Calculations on the La–Ta complex (LaHf–TaHf) in ferroelectric orthorhombic hafnium(IV) oxide (charge -3, spin 1/2, about C1 symmetry, nucleus: Ta with 6 O at 2.00 to 2.39 Å and 1 Hf at 2.93 Å, part of the defect and with the most spin) with HSE06 (remark: transition-metal guests' couplings missed their lab check; much of the isotropic part may be the PAW potential's error; the PAW potential made test molecules' isotropic parts too large; the electron may be partly the host's own; the orbital term is left out, and may be large; the isotropic part lacks core polarization; in a test radical the isotropic part was over 25% off the all-electron value) yield a smallest-magnitude principal value of the ¹⁸¹Ta hyperfine coupling tensor of -116 MHz, a principal ¹⁸¹Ta HFCC (second largest in magnitude) of -224 MHz and a ¹⁸¹Ta hyperfine tensor principal value of largest magnitude of -275 MHz.

With HSE06, we obtain for the Fe–O complex (FeGa–ON) in GaN (gallium mononitride) (charge +1, spin 5/2, about Cs symmetry, nucleus: N with 1 Fe at 1.94 Å and 3 Ga at 1.95 to 1.96 Å, 1.94 Å from the atom with the most spin, mean of 2 alike) an a_iso(¹⁴N) of 4.65 MHz, a dipolar hyperfine coupling T of ¹⁴N (A∥ = A_iso + 2T) of 1.04 MHz, an e²Qq/h (¹⁴N) of -0.64 MHz, a η of 0.16, an atomic spin population (Voronoi partitioning) of 0.186 electrons and a PAW-sphere s spin population of the atom of 0.009 electrons.